Computed values

Task: estimate the HSEsol result for the neutral Mg vacancy (VMg) in Mg2 Ni3 Sc3 [P6₃/mcm] (supercell size: 32 atoms).
Answer: average DOS within approximately ±0.4 eV of the Fermi level 0.593 states/eV per atom

Task: estimate the r²SCAN result for the F6 Ti1 Y1(001) surface [Fm3̄m] (8.2 Å thick) (remark: doubtful: the reference from which the result counts may be unsound).
Answer: specific surface energy 0.37 J m⁻²

Q: What does HSE give for the neutral Se vacancy (VSe) (site 2 of 2) in Ba2 S1 Se3 Si1 [P2₁/m] (pure-element reservoirs, 28-atom supercell) (remark: doubtful: it includes the strain energy of another functional's geometry)?
A: The formation enthalpy is 2.58 eV.

Q: What does r2SCAN+D3(BJ) give for substitutional Ba on the Sr site (BaSr) in Na2 O2 Sr1 [P3̄m1] (sublattice concentration 1/6)?
A: The substitution energy E_sub is 0.54 eV.